{"formula": "TiAl", "sg": "P4/mmm", "case": "H trapped at a vacancy of Al, H next to 4 Ti, including the vacancy's formation, H taken from H2 gas, removed Al referred to the pure element", "xc": "PBEsol on rescaled r²SCAN geometries", "remark": "not checked against measurements; run without spin, though r2SCAN would give the crystal moments", "dissolution energy neglecting zero-point vibrations [eV]": 2.00, "zero-point-corrected dissolution energy (zero-point term from r²SCAN) [eV]": 2.04}
{"formula": "GaN", "case": "Ti interstitial (Ti_i), charge +3, spin 1/2, about Cs symmetry, nucleus: Ti with 6 N at 1.83 to 2.68 Å and 5 Ga at 2.46 to 2.58 Å, part of the defect and with the most spin", "xc": "DD-PBE0 on HSE06 geometries", "remark": "transition-metal guests' couplings missed their lab check; much of the isotropic part may be the PAW potential's error; the orbital term is left out, and may be large", "⁴⁷Ti isotropic hyperfine coupling constant [MHz]": 37.6}